Computed values

r²SCAN run on cubic tantalum monoxide (Pm-3m, #221) finished: superconducting gap parameter Δ = 0.23 meV, spread in the pairing gap Δ = 68 %, London length λ_L = 45 nm, coherence length = 450 nm, renormalized Sommerfeld coefficient γ_0(1 + λ_ep) = 1.9 mJ/(K² mol of formula units), density of states at the Fermi level for both spins = 0.26 per eV per atom
r²SCAN run on monoclinic Ti2NbC (C2/m, #12) finished: superconducting gap parameter Δ = 0.58 meV, spread in the pairing gap Δ = 88 %, London length λ_L = 60 nm, coherence length = 77 nm, renormalized Sommerfeld coefficient γ_0(1 + λ_ep) = 12 mJ/(K² mol of formula units), density of states at the Fermi level for both spins = 0.79 per eV per atom
r²SCAN run on hexagonal Au2InGa2 (P63/mmc, #194) finished: superconducting gap parameter Δ = 0.061 meV, London length λ_L = 36 nm, coherence length = 2400 nm, renormalized Sommerfeld coefficient γ_0(1 + λ_ep) = 5.5 mJ/(K² mol of formula units), density of states at the Fermi level for both spins = 0.32 per eV per atom, plasma frequency ω_p = 6.6 eV
PBEsol with spin–orbit coupling run on tetragonal Ti4WIr3 (I4/mmm, #139) finished: superconducting gap parameter Δ = 0.091 meV, London length λ_L = 68 nm, coherence length = 550 nm, renormalized Sommerfeld coefficient γ_0(1 + λ_ep) = 16 mJ/(K² mol of formula units), density of states at the Fermi level for both spins = 0.59 per eV per atom, plasma frequency ω_p = 3.5 eV
PBEsol with spin–orbit coupling run on tetragonal Ca2Pt3ZnSi4 (P-4m2, #115) finished: superconducting gap parameter Δ = 0.18 meV, spread in the pairing gap Δ = 16 %, London length λ_L = 50 nm, coherence length = 490 nm, renormalized Sommerfeld coefficient γ_0(1 + λ_ep) = 14 mJ/(K² mol of formula units), density of states at the Fermi level for both spins = 0.39 per eV per atom
PBEsol with spin–orbit coupling run on Hf3C2N (Immm) finished: superconducting gap parameter Δ = 0.022 meV, London length λ_L = 40 nm, coherence length = 6300 nm, renormalized Sommerfeld coefficient γ_0(1 + λ_ep) = 3.6 mJ/(K² mol of formula units), density of states at the Fermi level for both spins = 0.19 per eV per atom, plasma frequency ω_p = 5.7 eV
r²SCAN run on tetragonal SrNb4O6 (P4/mmm, #123) finished: superconducting gap parameter Δ = 0.021 meV, spread in the pairing gap Δ = 250 %, London length λ_L = 75 nm, coherence length = 3500 nm, renormalized Sommerfeld coefficient γ_0(1 + λ_ep) = 7.2 mJ/(K² mol of formula units), density of states at the Fermi level for both spins = 0.21 per eV per atom
PBEsol run on monoclinic NbB3 (C2/c, #15) finished: superconducting gap parameter Δ = 0.11 meV, London length λ_L = 49 nm, coherence length = 780 nm, renormalized Sommerfeld coefficient γ_0(1 + λ_ep) = 2.9 mJ/(K² mol of formula units), density of states at the Fermi level for both spins = 0.22 per eV per atom, plasma frequency ω_p = 4.8 eV
r²SCAN run on rhombohedral Ti4C3O (R-3m, #166) finished: superconducting gap parameter Δ = 1.0 meV, spread in the pairing gap Δ = 55 %, London length λ_L = 66 nm, coherence length = 50 nm, renormalized Sommerfeld coefficient γ_0(1 + λ_ep) = 11 mJ/(K² mol of formula units), density of states at the Fermi level for both spins = 0.36 per eV per atom
r²SCAN run on orthorhombic Sc4SeS3 (Cmmm, #65) finished: superconducting gap parameter Δ = 0.29 meV, spread in the pairing gap Δ = 95 %, London length λ_L = 61 nm, coherence length = 240 nm, renormalized Sommerfeld coefficient γ_0(1 + λ_ep) = 13 mJ/(K² mol of formula units), density of states at the Fermi level for both spins = 0.46 per eV per atom
r²SCAN run on tetragonal Y2Au3GaAl4 (P-4m2, #115) finished: superconducting gap parameter Δ = 0.047 meV, London length λ_L = 45 nm, coherence length = 2400 nm, renormalized Sommerfeld coefficient γ_0(1 + λ_ep) = 12 mJ/(K² mol of formula units), density of states at the Fermi level for both spins = 0.35 per eV per atom, plasma frequency ω_p = 5.2 eV
r²SCAN run on cubic TiTa3C4 (Pm-3m, #221) finished: superconducting gap parameter Δ = 0.80 meV, spread in the pairing gap Δ = 37 %, London length λ_L = 35 nm, coherence length = 140 nm, renormalized Sommerfeld coefficient γ_0(1 + λ_ep) = 9.1 mJ/(K² mol of formula units), density of states at the Fermi level for both spins = 0.29 per eV per atom